Computed values

HSE06 gives CaAcSnN₃ (Pmmn, orthorhombic) a calculated Eg^dir of 1.58 eV, a calculated Eg^SOC of 1.57 eV and a calculated minimum vertical band gap in the presence of SOC of 1.57 eV.
r2SCAN predicts that CrAmOS2 (C2/m) has a ΔE_hull of 0.0 meV/atom, a cohesive energy of 4.91 eV/atom, a mass density of 7.54 g/cm^3 and a formation energy with SOC of -2.033 eV/atom.